Simulation summary

gamma′-TiCo<sub>3</sub>, biaxially strained by -2.4% in the (110) plane by DFT-PBEsol (remark: doubtful: the cells may be in different spin or electronic states, so their differences needn't come from the stated change; without LO-TO splitting) -> highest optical phonon frequency at Γ 312 cm-1
SrIrCuZn (R3m), under uniaxial strain of -0.5% in the [1-100] direction by DFT-r2SCAN -> wavenumber of the lowest-lying optical phonon at the Brillouin zone centre (negative if imaginary) 62.61 cm-1
ordered Cs<sub>1.5</sub>Rb<sub>0.5</sub>Se (P-4m2), at the lattice parameters of Cs<sub>3</sub>RbTe<sub>2</sub> by DFT-r2SCAN (remark: without LO-TO splitting) -> highest optical phonon frequency at Γ 85 cm-1
C15 NbCo<sub>2</sub> by SCAN -> average DOS within approximately ±0.2 eV of the Fermi level 1.460 states/eV per atom
SnSe<sub>2</sub> (R-3m), at 1.5 GPa by DFT-HSE06 -> calculated VBM–CBM gap 0.73 eV; vs experimental value: SnSe2 (P-3m1) at ambient pressure: band gap 1.05 eV (approximate value)
Ag<sub>6</sub>TeO<sub>6</sub> (R-3) by DFT-PBEsol -> average volume per atom 14.1 A^3/atom
GeSiC (Cm) by GAM -> average DOS within approximately ±0.2 eV of the Fermi level 0.089 states/eV per atom
ordered TiPtSn<sub>0.75</sub>Si<sub>0.25</sub> (Amm2) by DFT-PBEsol (remark: doubtful) -> average electron effective mass 0.62 m_0